- Li₁₀Sc₃TeBr₁₇ in I4/mcm: r²SCAN mean atomic volume 25.0 Å3/atom
- ZrPd₃Zn₂H in P4/mmm: r²SCAN formation enthalpy -0.56 eV atom⁻¹
- Na3LuI6 in C2: the Bethe-Salpeter equation (on r2SCAN's bands) S1 exciton binding energy (BSE) 1.006 eV, energy separation from S1 to the first bright excitonic state 297 meV, exciton singlet–triplet splitting 142.8 meV
- CsGaO₂ in I-42d, gap: HSE06, wavelength: 589, thickness: 500: r²SCAN theoretical Kane energy at the minimum direct band gap 0.62 eV
- TlCu₄Se₃ in P4/mmm: anisotropic Eliashberg theory in PBEsol Tc obtained by solving the anisotropic Eliashberg equations 0.0 K
- Ta3Te2 in Cmme: r2SCAN+rVV10 majority-minus-minority spin polarisation of the current 0.0 %, square root of the Fermi-surface average of v_F² 2.61 10⁵ m/s, lowest intraband plasma frequency over all polarization directions 0.50 eV, ρ0λ 104.8 10⁻¹⁶ Ω m², ρ × λ (best axis) 42.9 10⁻¹⁶ Ω m², resistivity–mean free path product along the least favorable axis 464.3 10⁻¹⁶ Ω m²
- Ba₂Ca₂Hg in I4/mmm: r2SCAN, for the best-conducting or the mean polarisation (remark: above a zero of ε1 at 3.89 eV that is too damped to count) lowest plasmon excitation energy (polarization-averaged or polarized along the best-conducting direction) 7.11 eV
- L12 YPt₃: r2SCAN, for the best-conducting or the mean polarisation lowest plasmon excitation energy (polarization-averaged or polarized along the best-conducting direction) 12.98 eV
- Ca₅MgP₄ in Pm: r2SCAN+rVV10 formation enthalpy -1.27 eV atom⁻¹
- La2CdH2 in I4/mmm: phonons alone in PBEsol, at 300 K electron mean free path at 300 K 4.0 nm
- Hf6FeSb2 in P-62m: r²SCAN ρ 12.28 g/cm^3, energy relative to competing phases -17 meV per atom, E_coh 5.76 eV atom⁻¹, density of states at the Fermi level 0.72 per eV per atom
- ScCu2Tl in Fm-3m: linear response in r2SCAN λe-ph 0.34